Calculated properties

Crystal  Space group  System  Functional  Remark  Result
alpha-quartz SiO2  -  complex of C on the Si site and a vacancy on the O sublattice, μ_tot(q = +1) = 1 μB, μ_tot(q = 0) = 0 μB, q = 0 in a metastable atomic configuration  DD-r2SCAN + one-dimensional multiphonon theory with HSE06 coupling  one charge is never the lowest (negative U); one vibration describes it poorly; other routes probably dominate; such values missed their lab check badly, and real capture can be far faster  direct multiphonon capture cross-section at 300 K (hole capture at charge 0) 4.8e-18 cm²
a-InGaZnO4 obtained at a quenching rate of 3 K ps⁻¹  -  O atom (bonded to 3 In and 1 Ga; 3.21 Å from the defect) at an O vacancy (charge +2; the missing O was bonded to 2 In and 1 Ga; nearest metals In at 2.0 Å, Ga at 2.1 Å, Ga at 2.5 Å, In at 2.7 Å and Ga at 3.3 Å)  r2SCAN  such values missed their lab check; a learned potential made the glass; the sign means little, as η is near 1  quadrupole coupling C_Q of ¹⁷O -1.64 MHz; field-gradient asymmetry η 0.92
4H-SiC  P63mc  Rh on the Si site, 4H polytype, charge 0, spin 1/2, on the hexagonal site of Si, about Cs symmetry, nucleus: C with 4 Si at 1.88 to 1.89 Å, 4.76 Å from the atom with the most spin  r2SCAN on HSE06 geometries  in a test radical the isotropic part was over 25% off the all-electron value  isotropic ¹³C hyperfine coupling a 17.2 MHz; axial ¹³C hyperfine coupling b (A∥ = a + 2b) 1.99 MHz
free-standing brookite TiO2(210) slab with 4 cation layers  -  top and bottom surfaces each with 4 HF added per 73 Å², Miller indices of the 9.2 × 5.4 × 5.1 Å cell  one-shot HSE06 on r2SCAN+rVV10 orbitals and geometries  not checked against measurements; sensitive to the arrangement of H; the k-mesh can miss a band edge  ionisation energy (mean of both faces) 8.54 eV
Al(CH3)F2* → AlF2* + CH3* on Al-terminated NiAl(100)  -  -  RPBE//rev-vdW-DF2  -  activation barrier from the adsorbed reactant 0.63 eV; energy of the transition state relative to the gas-phase reactant -1.21 eV
(CH3)3CNH2* dissociation to CH3C(CH2)(CH3)NH2* and H* on the Rh(111) surface at a Cp precoverage of 1.9 nm⁻²  -  simulation cell of 1.57 nm² in the surface plane  harmonic transition-state theory on optB88-vdW//rev-vdW-DF2  the same calculation in rev-vdW-DF2 missed its lab check on clean surfaces' barriers; any barrier to entering the layer is left out; may be too fast, as any rise to the separated fragments isn't counted  log10 of the reaction probability per collision from the gas (300 °C, if the layer doesn't block it) -0.4
o-HfO2  Pca21  complex of Si on the Hf site and Ta on the Hf site, charge -2, spin 1/2, about C1 symmetry, nucleus: Ta with 7 O at 1.99 to 2.34 Å, part of the defect and with the most spin  HSE06  transition-metal guests' couplings missed their lab check; the electron may be partly the host's own; the orbital term is left out, and may be large; the isotropic part lacks core polarization; in a test radical the isotropic part was over 25% off the all-electron value  axial ¹⁸¹Ta hyperfine coupling b (A∥ = a + 2b) -75.8 MHz
wurtzite GaN with Mg on 8.33% of the cation sites and Ge on 8.33% of the cation sites  -  stress-free, one quasi-random Ga40Mg4Ge4N48 cell, uniform polarization reversal through the layered hexagonal structure  r2SCAN+rVV10  this method missed its lab check; real films switch at far lower fields  intrinsic coercive field from the path's steepest slope (forward) 40.9 MV/cm; intrinsic coercive field from the path's steepest slope (backward) 40.6 MV/cm